Computed values

When interstitial Pt in diamond cubic Si [Fd-3m] (in the lowest form on its migration path) is calculated with DFT-r2SCAN (remark: this method missed its lab check), the defect relaxation volume for q = 0 is 14.0 Å^3.
We ran PBE0-D3(BJ)//ωB97X-D3(BJ) on gaseous SnMeEt (name: ethyl(methyl)tin) (remark: not checked against measurements) and found that its vertical IP is 7.72 eV, its AIE is 7.38 eV, its vertical electron affinity is 0.73 eV, its EA_ad is 0.82 eV and its anion VDE is 0.85 eV.
When an In atom (bonded to 6 O; 2.57 Å from the defect) at an O vacancy holding two H (charge +2; as one H on metal and a hydroxyl; the missing O was bonded to 3 In; nearest metals In at 2.1 Å, In at 2.1 Å, In at 2.3 Å, In at 3.4 Å and In at 3.6 Å) in amorphous InZnO_x (In/Zn = 5/1) is calculated with DFT-r2SCAN (remark: not checked against measurements; a learned potential made the glass; includes a lasting rearrangement of the glass; without the cell's charged background, about 0.2 eV higher per unit of positive charge; with the core hole its sign may differ), the initial-state In 1s core-level shift (CLS) from the mean In binding energy in the defect-free film is -0.42 eV and the initial-state ΔBE(In 1s) vs. the same atom without the defect is -0.04 eV.
We ran LAK on r2SCAN geometries on an O atom (bonded to 1 Ga and 3 Zn; 3.99 Å from the defect) at an O vacancy holding one H (charge +1; as H on metal; the missing O was bonded to 1 In and 2 Ga; nearest metals Ga at 1.8 Å, In at 2.1 Å, Ga at 2.8 Å, Ga at 3.2 Å and Ga at 3.2 Å) in In-Ga-Zn oxide (amorphous, 1:3:2 metal atomic ratio) (remark: such values missed their lab check; a learned potential made the glass) and found that its ¹⁷O NMR quadrupolar coupling parameter C_Q is 2.88 MHz.
We ran HISS on defect complex V_O + 2 H near the heterointerface of an amorphous HfO2 film on amorphous InGa3Zn2O8 (0.2 Å into the amorphous HfO2 from interface 1) (remark: one site in one model; not checked against measurements) and found that its total energy gain from adding 2 free H atoms, charge state 0 throughout is 4.31 eV.
When one Na adatom on freestanding perfect 1H-MoS2 monolayer with the in-plane lattice expanded by 4% biaxially is calculated with HSE06+rVV10 on r2SCAN+rVV10 geometries (remark: not checked against measurements), the barrier to cross the sheet from its landing position is 5.15 eV.
When the dissociative attachment process e + AlF(OH) → F⁻ + Al(OH) in the gas phase is calculated with ωB97M-V//ωB97X-D3(BJ) (remark: not checked against measurements), the 0 K thermochemical threshold energy is 1.08 eV.
We ran transition-state theory on HSE06-D3(BJ)//r2SCAN+rVV10 on the reaction Hf(NMe2)4 → Hf(NMe2)3* + NMe2* (Hf(NMe2)4 = tetrakis(dimethylamido)hafnium) at a full inhibitor layer of butylphosphonic acid (bound by BuPO3H2 + OH* → PC4H10O3* + H2O; 5.6 per nm²) on Cu2O(100) with bridging OH at an areal density of 5.6/nm², standing in for copper's native oxide (1.43 nm² cell, gas at 10 Pa) (remark: not checked against measurements; a surface atom is drawn up, over an unknown barrier; an inhibitor lifts off the surface, over an unknown barrier; from a constrained structure, not a true saddle; includes a rearrangement of the surface; its electronic state is in doubt; with estimated vibrations) and found that its base-10 logarithm of the unimolecular rate constant from the adsorbed state in s⁻¹ at 250 °C is -59.1.
We ran TASK on an O vacancy decorated with NH near the interface of amorphous HfO2 on amorphous In2O3 (0.6 Å into the amorphous In2O3 from interface 1) (remark: one site in one model; a metastable level in HSE06; the glass itself may hold the carrier; the passivant doesn't stay bonded at the defect; includes a wider rearrangement of the stack; the same calculation in HSE06 missed its lab check) and found that its thermodynamic transition level ε(+4/+3) relative to the valence band maximum of amorphous In2O3 is 0.47 eV and its thermodynamic transition level ε(+3/+2) relative to the valence band maximum of amorphous In2O3 is 0.30 eV.
When Nb-doped β-Ga2O3 (C2/m, 2.5% of Ga sites substituted, 9.5×10²⁰ cm⁻³) (periodic array of neutral dopants, site beside 6 O, at the undoped r2SCAN lattice, site symmetry m, no spin-orbit coupling) is calculated with LAK on r2SCAN geometries (remark: not checked against measurements; dopant states pin the Fermi level, so the carrier count is an estimate), the energy shift of the top of the valence band on doping, with the cores of the host atoms lined up is -0.038 eV, the spectral weight retained by the valence band edge is 98 %, the niobium character of the valence band edge is 0.0 %, the VBM spin splitting (minority − majority) is 0.001 eV, the doping-induced conduction band edge shift (aligned at the host cores) is 0.065 eV and the spectral weight P_Km(k) of the conduction band edge state is 93 %.
We ran r2SCAN+rVV10 on the etch step SF6(g) → 2 F (each on 1 Si) + SF4 (on 1 Ni), where the SF4 is held only through its F, with no bond from its S to the surface (SF6 breaking its S-F bond) on adsorbate-free NiSi(010) (space group Pnma, shortest lattice parameter b) (1.13 nm² cell) (remark: a structure isn't fully relaxed; the surface is metastable, as it has a lower form) and found that its F-S separation at the saddle point (bond broken in the reaction) is 1.76 Å and its lower limit of the imaginary vibrational frequency at the transition state is 433 1/cm.
We ran B3LYP-D4/C-PCM on the first intermediate species in the mechanism by which HF2⁻ splits the Ge–O linkage of Ge(OH)3–OGe(OH)3 (a molecular cluster model of GeO2) in water (3 further explicit waters, etchant at 1 mol/L, associative path; at this point: adduct) and found that its Ge-O bond distance (bond to the leaving group) is 1.880 Å, its Ge-F bond length (entering group) is 1.884 Å and its angle subtended at the central atom by the added group and the leaving group is 179 deg.
We ran r2SCAN+rVV10//rev-vdW-DF2 on CH3OH adsorbed on Mo(110) (remark: the same calculation in rev-vdW-DF2 missed its lab check) and found that its adsorption energy ΔE_ads (exothermic negative) is -0.96 eV and its formation energy relative to CH4(g), H2O(g) and H2(g) is 0.31 eV.
When monoclinic (P21/c) Hf0.5Zr0.5O2 with Y on 6.25% of the cation sites and compensating vacancies on 1.56% of the O sites (clamped to the polar phase's (001) plane at +3% biaxial strain, in its own lowest orientation, one quasi-random Hf15Zr15Y2O63 cell) is calculated with DFT (LDA) (remark: not checked against measurements), the relative energy with respect to the ferroelectric Pca2_1 film is -100.4 meV per formula unit.
When the band of the bend of OH bonded to two Al (mixed with the rock of CH3 bonded to Si; the 2nd highest in wavenumber of 3 such; 2 modes per cell) at the reacting site after the step O-H* + SiMe3Cl → O-SiMe3* + HCl on hydroxylated α-Al2O3(0001), with 15.3 bridging OH per nm² (1.4 nm² cell) is calculated with DFT-PBEsol (remark: not checked against measurements; the product may have lower forms), the I_IR per cell (E ⊥ surface) is 38 km/mol.
When dissociation of adsorbed AlBrCl into adsorbed AlCl and an adsorbed Br atom on Al-terminated γ-TiAl(110) is calculated with RPBE//rev-vdW-DF2, the barrier height from the adsorbed reactant to the transition state is 0.27 eV.
When the gas-phase dissociation SnCl3(NMe2)⁺ → SnCl2(NMe2)⁺ + Cl is calculated with ωB97M-V//ωB97X-D3(BJ) (remark: not checked against measurements), the 0 K dissociation energy is 3.01 eV.
We ran HSE06-D3(BJ)//r2SCAN+rVV10 on bis(ethylcyclopentadienyl)ruthenium adsorbed on a full inhibitor layer of butanethiol (bound by BuSH + OH* → C4H9S* + H2O; 5.7 per nm²) on w-CoO(0001) with a bridging OH density of 5.7 × 10¹⁴ cm⁻² (Co native oxide model) (1.40 nm² cell) (remark: not checked against measurements) and found that its adsorption energy for molecular (undissociated) adsorption, negative if favorable is -0.47 eV.
When the reaction HI* + O* → OH* + I* on Si-terminated MnP-type RhSi(011) (axes b < a < c) is calculated with harmonic transition-state theory on r2SCAN+rVV10//rev-vdW-DF2 (remark: the same calculation in rev-vdW-DF2 missed its lab check on barriers; probably too high; no saddle, as the path falls straight to the products), the log10 k_b (s⁻¹ per site, unit coverages) at 300 °C is -7.8.
We ran HSE06 on r2SCAN geometries on an H atom (neighbours Ga at 1.63 Å (which has 3 O), Ga at 1.75 Å (4 O); nearest O at 2.43 and 2.67 Å) at an O vacancy holding one H (charge +1; as H on metal; the missing O was bonded to 3 Ga; nearest metals Ga at 1.8 Å, Ga at 1.8 Å, Ga at 2.2 Å, Ga at 3.5 Å and Ga at 3.9 Å) in amorphous InGaO_x (In/Ga = 1/5) (remark: such values missed their lab check, which had only other elements; a learned potential made the glass) and found that its electric quadrupole coupling constant C_Q of the ²H nucleus is 0.076 MHz and its electric-field-gradient (EFG) asymmetry η is 0.42.
We ran PBEsol ΔSCF on r2SCAN+rVV10 geometries on a Cl atom (bonded to Si, and to Hf of the surface) of intact adsorbed SiMe3Cl on hydroxylated m-HfO2(-111) slab with 2.3 singly coordinated and 2.3 bridge-bonded OH groups per nm² of surface (coverage 0.76 per nm²) (remark: its lab check passed, but had no case like this; at best metastable, as a reacted form is lower) and found that its Cl 2p3/2 binding energy (referenced to the vacuum level of the adsorbate-free surface, calibrated to one measured line) is 205.20 eV.
When an O atom (bonded to 1 In, 1 Ga and 1 Zn; 3.60 Å from the defect) at interstitial H (charge -1; as H on metal; nearest metals In at 1.9 Å, In at 2.0 Å, Ga at 2.7 Å, Ga at 2.8 Å and Zn at 3.0 Å) in a-InGaZnO4 (cooling rate 3 K/ps) is calculated with DFT-r2SCAN (remark: not checked against measurements; a learned potential made the glass; usually not the lowest form at this charge; without the cell's charged background, about 0.2 eV higher per unit of positive charge; with the core hole its sign may differ), the initial-state O 1s core-level shift (CLS) from the mean O binding energy in the defect-free film is -0.15 eV and the initial-state ΔBE(O 1s) vs. the same atom without the defect is 0.06 eV.
When gaseous ZnMe2(thf) (name: dimethyl(tetrahydrofuran)zinc) is calculated with ωB97M-V without VV10//ωB97X-D3(BJ) (remark: not checked against measurements), the rotationally averaged electronic polarisability in the static limit is 15.4 Å^3.
We ran HSE06-D3(BJ)//r2SCAN+rVV10 on the etch step (*Ge)2(*GeF)GeF → (*Ge)2GeF2 + *Ge (F moving from its neighbour; once the site has reacted with 1 F2) on clean Ge(100)-p(2×2) with buckled dimers (1.28 nm² cell) (remark: not checked against measurements) and found that its reaction energy is 1.14 eV.